Simulation summary

| crystal | space group | case | method | remark | result | expt. |
|---|---|---|---|---|---|---|
| tetragonal ordered Sn0.5Ge0.5Se | P4/mmm | - | DFT-r2SCAN | - | cell volume per atom 24.8 Å³/atom | - |
| trigonal ordered TiS0.5Se1.5 | P3m1 | - | rSCAN | doubtful: it includes the strain energy of another functional's geometry | E_form -1.19 eV/atom | - |
| Pb2ZrTiO6 | P4mm | - | DFT-PBE | - | E_form -2.42 eV/atom | - |
| hexagonal Ta2VN3 | P-6 | - | MACE-MPA-0 (machine-learned potential) | - | lowest optical-branch frequency at the BZ center (negative for an imaginary mode) 67.59 1/cm | - |
| ScIn3N4 | P3m1 | - | SevenNet-l3i5+D3(BJ) (machine-learned potential) | - | cell volume per atom 15.3 Å³/atom | - |
| BiSbSe3 | - | freestanding sheet | HSEsol | - | E_vac − E_VBM 6.02 eV | - |
| B2 CoFe | Pm-3m | - | DFT-r2SCAN | - | elastic modulus C44 147.4 GPa; maximum spin magnetic moment on a single atom 3.106 μB | ordered moment 2.9 μB (for Fe) |
| rhombohedral BAlAsSb | R3m | - | DFT-r2SCAN | - | computed E_gap 0.95 eV | - |
| orthorhombic Ta2Se5 | Cmmm | at 1 GPa | DFT-PBE | - | unit cell dimension a 5.144 angstrom; lattice parameter b 15.42 angstrom; lattice parameter c 4.990 angstrom; D_calc 6.347 g/cm3; average nearest-neighbor distance ⟨dNN⟩ 2.507 angstrom; minimum first-shell coordination distance d_min of Ta 2.470 angstrom | - |
| tetragonal In2BiSe4 | P4/nnc | - | DFT-r2SCAN | - | D_calc 5.719 g/cm3; average nearest-neighbor distance ⟨dNN⟩ 2.665 angstrom; unit cell dimension a 7.992 angstrom; lattice parameter c 13.72 angstrom; average In-site bond length (4 nearest neighbors) 2.617 angstrom | - |
| orthorhombic Ti3MoSi8 | C222 | - | DFT-PBEsol | - | density of states within about 0.4 eV of the Fermi energy 0.342 states/eV per atom | - |
| AuGaTe2 | P4/nmm | - | DFT-PBE | doubtful: it includes the strain energy of another functional's geometry | E_form -0.13 eV/atom | - |